Formula & Symmetry & Theory & Remark & E$_{form}$ [eV/atom] & lab value \\
\hline
TiZnCl$_{6}$ & R$\bar{3}$ & PET-MAD-S 1.6 (machine-learned potential) & - & -1.6 & - \\
TbCr$_6$Si$_6$ & P6/mmm & PBE & - & -0.4 & - \\
Zr$_{6}$CN$_{3}$ & R3 & revPBE & doubtful: it includes the strain energy of another functional's geometry & -1.2 & - \\
CoCu & Pm-3m & PW91 & doubtful: it includes the strain energy of another functional's geometry & 0.3 & - \\
WC$_{3}$O$_{8}$ & C2 & LDA & - & -1.3 & - \\
Ga$_{2}$InGdO$_{6}$ & Cm & SevenNet-l3i5 (machine-learned potential) & - & -2.1 & - \\
Sn$_{11}$Ga & Cm & MACE-MPA-0 (machine-learned potential) & - & 0.0 & - \\
Cs6MnO4 & P63mc & PBE+U & - & -1.3 & - \\
ordered VS$_{0.5}$Se$_{1.5}$ & P3m1 & PBE+D3(BJ) & - & -0.8 & - \\
ZnSiAs2 & P4/mmm & r2SCAN & doubtful: it includes the strain energy of another functional's geometry & 0.5 & ZnSiAs2 (I-42d): formation enthalpy = -92.9 kJ/mol \\
Ta$_{4}$ZrC$_{5}$ & C2/m & PBE & - & -0.7 & - \\
Al$_{3}$Zr$_{3}$C$_{5}$ & P6$_{3}$/mmc & PW91 & doubtful: it includes the strain energy of another functional's geometry & -0.7 & - \\